{"formula": "CdSnSe2", "sg": "P4mm, No. 99", "case": "at the lattice parameters of CdSnS2", "xc": "LDA", "density of states N(E) averaged over approximately EF ± 0.2 eV [states/eV per atom]": 0.333, "Fermi-surface average of vF [10⁵ m/s]": 4.132}
{"formula": "InGaAlN3", "sg": "P3m1", "case": "-2.4% uniaxial strain along [0001]", "xc": "MACE-MPA-0 (machine-learned potential)", "E_strained − E_unstrained [meV per atom]": 7.663, "uniaxial normal stress (compression negative) [GPa]": -8.081}